Calculated properties

At the r²SCAN+rVV10 level, Sn-doped polar orthorhombic Hf₀.₅Zr₀.₅O₂ (Pca2₁) with Sn on 18.8% of cation sites (zero external stress, random alloy modelled by one Hf₁₃Zr₁₃Sn₆O₆₄ SQS) shows a cell volume normalised by the number of cation sites of 33.65 Å^3 and a ⟨δ_polar⟩ of the anions from fluorite sites of 0.254 angstrom. According to r²SCAN+rVV10, HfO₂ (polar orthorhombic Pca2₁) doped with Mn on 3.12% of the cation sublattice and charge-balanced by vacancies on 1.56% of O sites (fully relaxed, one Hf₃₁MnO₆₃ SQS, uniform switching through the tetragonal P4_2/nmc structure) has a transition-state cell volume normalised by the number of cation sites of 33.16 Å^3 and a theoretical band gap (at the transition state) of 2.54 eV. At the r²SCAN+rVV10 level, t-Hf₀.₅Zr₀.₅O₂:Er (P42/nmc) with 6.25% Er on the cation sublattice and 1.56% charge-compensating V_O on the O sublattice (epitaxially strained to the (111) plane of the polar phase at -2% biaxial strain, in its own lowest-energy orientation, single Hf₁₅Zr₁₅Er₂O₆₃ SQS) (remark: the tetragonal cell is distorted, and is tetragonal only on average) shows a cell volume normalised by the number of cation sites of 33.44 Å^3 and a mean biaxial stress (tension positive) of -2.0 GPa. According to r²SCAN+rVV10, 12.5 cat% Al-doped polar orthorhombic HfO₂ (Pca21) with charge-compensating vacancies on 3.12% of the oxygen sites and dopants sequentially filling neighboring cation layers perpendicular to the c axis (unclamped Hf₂₈Al₄O₆₂ supercell, homogeneous polarization inversion via centrosymmetric Pbcm, O shifting across the cation planes) has a transition-state cell volume normalised by the number of cation sites of 32.00 Å^3 and a theoretical band gap (at the transition state) of 4.24 eV. At the r²SCAN+rVV10 level, antipolar orthorhombic HfO₂ (Pbca) with 12.5 cat.% Al, 6.25 cat.% Ce and charge-compensating oxygen vacancies (3.12% of O sites) (zero external stress, random alloy modelled by one Hf₂₆Al₄Ce₂O₆₂ SQS) shows a cell volume normalised by the number of cation sites of 32.45 Å^3. At the r²SCAN+rVV10 level, HfO₂:(La,Mo) in the polar Pca2₁ phase, on 6.25% and 3.12% of cation sites respectively (zero stress, single Hf₂₉La₂MoO₆₄ SQS cell, homogeneous polarization switching with polar and spacer layers interchanged) (remark: another path to the same state is lower) shows a transition-state cell volume normalised by the number of cation sites of 35.81 Å^3 and a theoretical band gap (at the transition state) of 2.63 eV. According to r²SCAN+rVV10, t-ZrO₂:Gd (P42/nmc) with 6.25% Gd on the cation sublattice and 1.56% charge-compensating V_O on the O sublattice (epitaxially strained to the (001) plane of the polar phase at -3% biaxial strain, in its own lowest-energy orientation, single Zr₃₀Gd₂O₆₃ SQS) has a cell volume normalised by the number of cation sites of 33.06 Å^3 and a mean biaxial stress (tension positive) of -8.9 GPa. According to r²SCAN+rVV10, B-doped wurtzite GaN with B on 16.7% of cation sites ((0001) film biaxially strained by 0%, one Ga₄₀B₈N₄₈ SQS, P reversal in 48 f.u., lowest path found, path unconstrained) has a transition-state cell volume normalised by the number of cation sites of 21.12 Å^3, a lattice parameter ratio c/a of the transition-state structure of 1.685 and a theoretical band gap (at the transition state) of 2.68 eV. According to r²SCAN+rVV10, Hf₀.₅Zr₀.₅O₂ (polar orthorhombic Pca2₁) doped with Bi on 18.8% of the cation sublattice and charge-balanced by vacancies on 4.69% of O sites (zero external stress, random alloy modelled by one Hf₁₃Zr₁₃Bi₆O₆₁ SQS) has a cell volume normalised by the number of cation sites of 35.02 Å^3 and a ⟨δ_polar⟩ of the anions from fluorite sites of 0.199 angstrom. According to r²SCAN+rVV10, ZrO₂ (polar orthorhombic Pca2₁) doped with Ca on 3.12% of the cation sublattice and charge-balanced by vacancies on 1.56% of O sites ((111) film, -3% biaxial strain, one Zr₃₁CaO₆₃ SQS) has a cell volume normalised by the number of cation sites of 32.96 Å^3, a ⟨δ_polar⟩ of the anions from fluorite sites of 0.287 angstrom and a mean biaxial stress (tension positive) of -12.1 GPa. At the r²SCAN+rVV10 level, tetragonal (P42/nmc) Hf0.5Zr0.5O2 with Ca on 3.12% of the cation sites and compensating vacancies on 1.56% of the O sites (stress-free, one quasi-random Zr16Hf15CaO63 cell) shows a cell volume normalised by the number of cation sites of 33.34 Å^3. According to r²SCAN+rVV10, wurtzite GaN with Zn on 16.7% of the cation sites and Hf on 16.7% of the cation sites ((0001) film at -2% biaxial strain, one quasi-random Ga32Zn8Hf8N48 cell) has a cell volume normalised by the number of cation sites of 23.40 Å^3, an axial ratio c/a of 1.660, an internal parameter u averaged over the cell of 0.3739 and a mean biaxial stress (tension positive) of -7.2 GPa. According to r²SCAN+rVV10, In-doped wurtzite ZnO with In on 4.17% of cation sites and charge-compensating vacancies on 2.08% of cation sites (σ = 0, Zn₄₅In₂O₄₈ SQS (one configuration), lowest path found for P reversal of 48 f.u., no constraint on the path) has a transition-state cell volume normalised by the number of cation sites of 24.13 Å^3, a lattice parameter ratio c/a of the transition-state structure of 1.600 and a theoretical band gap (at the transition state) of 1.08 eV. At the r²SCAN+rVV10 level, polar orthorhombic (Pca21) HfO2 with Sc on 6.25% of the cation sites and compensating vacancies on 1.56% of the O sites ((001) film at -3% biaxial strain, one quasi-random Hf30Sc2O63 cell) shows a cell volume normalised by the number of cation sites of 31.82 Å^3, a ⟨δ_polar⟩ of the anions from fluorite sites of 0.292 angstrom and a mean biaxial stress (tension positive) of -15.8 GPa. At the r²SCAN+rVV10 level, rs-AlN with 8.33 cation% Er (zero external stress, random alloy modelled by one Al₄₄Er₄N₄₈ SQS) shows a cell volume normalised by the number of cation sites of 17.58 Å^3. At the r²SCAN+rVV10 level, Mg and Hf co-doped wurtzite GaN (16.7% and 16.7% of cation sites, respectively) ((0001) film, -2% biaxial strain, one Ga₃₂Mg₈Hf₈N₄₈ SQS) shows a cell volume normalised by the number of cation sites of 23.67 Å^3, an axial ratio c/a of 1.649, an internal parameter u averaged over the cell of 0.3756 and a mean biaxial stress (tension positive) of -6.9 GPa. At the r²SCAN+rVV10 level, tetragonal (P42/nmc) HfO2 with Gd on 6.25% of the cation sites and compensating vacancies on 1.56% of the O sites (clamped to the polar phase's (111) plane at -2% biaxial strain, in its own lowest orientation, one quasi-random Hf30Gd2O63 cell) (remark: the tetragonal cell is distorted, and is tetragonal only on average) shows a cell volume normalised by the number of cation sites of 33.58 Å^3 and a mean biaxial stress (tension positive) of -1.7 GPa. According to r²SCAN+rVV10, layered hexagonal phase of AlN containing zinc at 8.33% and silicon at 8.33% of the cation sites, constrained to stay flat (in-plane lattice fixed to that of wurtzite (0001) at +3% biaxial strain, one Al₄₀Zn₄Si₄N₄₈ special quasirandom structure) has a cell volume normalised by the number of cation sites of 18.98 Å^3, an axial ratio c/a of 1.346 and a mean biaxial stress (tension positive) of -13.6 GPa. According to r²SCAN+rVV10, polar orthorhombic (Pca21) Hf0.5Zr0.5O2 ((001) film at +2% biaxial strain, one quasi-random Hf16Zr16O64 cell, uniform polarization reversal with the polar and spacer layers swapping roles) has a transition-state cell volume normalised by the number of cation sites of 34.68 Å^3 and a theoretical band gap (at the transition state) of 4.69 eV. At the r²SCAN+rVV10 level, wurtzite AlN with Sc on 25% of the cation sites ((0001) film at +1% biaxial strain, one quasi-random Al36Sc12N48 cell, uniform polarization reversal through the layered hexagonal structure) shows a transition-state cell volume normalised by the number of cation sites of 20.23 Å^3, a lattice parameter ratio c/a of the transition-state structure of 1.358 and a theoretical band gap (at the transition state) of 2.02 eV. At the r²SCAN+rVV10 level, ZrO₂, tetragonal, S.G. P42/nmc, 12.5% of cation sites occupied by Ti (epitaxially strained to the (001) plane of the polar phase at -2% biaxial strain, in its own lowest-energy orientation, single Zr₂₈Ti₄O₆₄ SQS) shows a cell volume normalised by the number of cation sites of 32.48 Å^3 and a mean biaxial stress (tension positive) of -9.3 GPa. At the r²SCAN+rVV10 level, Hf₀.₅Zr₀.₅O₂:(Al,Ta) in the polar Pca2₁ phase, on 6.25% and 6.25% of cation sites respectively (zero external stress, random alloy modelled by one Hf₁₄Zr₁₄Al₂Ta₂O₆₄ SQS) shows a cell volume normalised by the number of cation sites of 33.07 Å^3 and a ⟨δ_polar⟩ of the anions from fluorite sites of 0.257 angstrom. According to r²SCAN+rVV10, Ti-doped polar orthorhombic ZrO₂ (Pca2₁) with Ti on 6.25% of cation sites ((111) layer under equibiaxial strain of +1%, one Zr₃₀Ti₂O₆₄ special quasi-random cell, domain-wall-free polarization reversal through the tetragonal phase) has a transition-state cell volume normalised by the number of cation sites of 34.00 Å^3 and a theoretical band gap (at the transition state) of 3.55 eV. According to r²SCAN+rVV10, monoclinic (P21/c) Hf0.5Zr0.5O2 with La on 12.5% of the cation sites and compensating vacancies on 3.12% of the O sites (clamped to the polar phase's (001) plane at +2% biaxial strain, in its own lowest orientation, one quasi-random Hf14Zr14La4O62 cell) has a cell volume normalised by the number of cation sites of 36.15 Å^3 and a mean biaxial stress (tension positive) of 0.2 GPa. At the r²SCAN+rVV10 level, Ti-doped polar orthorhombic HfO₂ (Pca2₁) with Ti on 6.25% of cation sites (uniform switching with polar-spacer interchange, (111) film, ε_biax = +2%, one quasirandom Hf₃₀Ti₂O₆₄ cell) shows a transition-state cell volume normalised by the number of cation sites of 34.92 Å^3 and a theoretical band gap (at the transition state) of 3.79 eV. According to r²SCAN+rVV10, La-doped wurtzite GaN with La on 33.3% of cation sites ((0001) film biaxially strained by +1%, one Ga₃₂La₁₆N₄₈ SQS, P reversal in 48 f.u., lowest path found, path unconstrained) has a transition-state cell volume normalised by the number of cation sites of 28.51 Å^3, a lattice parameter ratio c/a of the transition-state structure of 1.582 and a theoretical band gap (at the transition state) of 1.53 eV. According to r²SCAN+rVV10, HfO₂ in the tetragonal P42/nmc phase with 3.12% barium and 6.25% niobium substitution on the cation sublattice (zero external stress, random alloy modelled by one Hf₂₉Nb₂BaO₆₄ SQS) (remark: the tetragonal cell is distorted, and is tetragonal only on average) has a cell volume normalised by the number of cation sites of 33.50 Å^3. At the r²SCAN+rVV10 level, layered hexagonal phase of AlN containing lithium at 4.17% and titanium at 8.33% of the cation sites, constrained to stay flat (zero external stress, random alloy modelled by one Al₄₂Ti₄Li₂N₄₈ SQS) shows a cell volume normalised by the number of cation sites of 19.69 Å^3 and an axial ratio c/a of 1.250. At the r²SCAN+rVV10 level, antipolar orthorhombic (Pbca) ZrO2 with Ce on 12.5% of the cation sites, with the dopants filling adjacent cation planes in turn, normal to the polar phase's a axis (stress-free, Zr28Ce4O64 cell) shows a cell volume normalised by the number of cation sites of 34.56 Å^3. At the r²SCAN+rVV10 level, antipolar Pbca ZrO₂ co-doped with 12.5% La on the cation sublattice and 6.25% F on the anion sublattice (zero external stress, random alloy modelled by one Zr₂₈La₄O₆₀F₄ SQS) shows a cell volume normalised by the number of cation sites of 35.37 Å^3. At the r²SCAN+rVV10 level, tetragonal (P42/nmc) HfO2 with Y on 12.5% of the cation sites and Ta on 12.5% of the cation sites (stress-free, one quasi-random Hf24Y4Ta4O64 cell) shows a cell volume normalised by the number of cation sites of 33.45 Å^3. According to r²SCAN+rVV10, Zn and Hf co-doped wurtzite GaN (4.17% and 4.17% of cation sites, respectively) (zero stress, single Ga₄₄Zn₂Hf₂N₄₈ SQS, homogeneous polarization switching via the nonpolar h-BN-like phase) has a transition-state cell volume normalised by the number of cation sites of 22.49 Å^3, a lattice parameter ratio c/a of the transition-state structure of 1.417 and a theoretical band gap (at the transition state) of 1.83 eV.